First-principles data

Calculations on tetragonal Ga₂AlAs₃ (I4̄m2) (biaxially strained by +2% in the (001) plane) with GGA-PBEsol yield a V/N of 23.2 Å³ per atom.
With AM05, we obtain for tetragonal YCo₂Ge₂ (I4/mmm) (biaxially strained by +3% in the (001) plane) a V/N of 15.8 Å³ per atom.
Calculations on monoclinic BeMg₃SeTe₂S (Cm) with GGA-PBEsol yield a V/N of 25.8 Å³ per atom.
With GGA-PBEsol, we obtain for CdHg2ZnTe4 (P-4m2) (-1% biaxial strain in the (110) plane) a V/N of 32.5 Å³ per atom.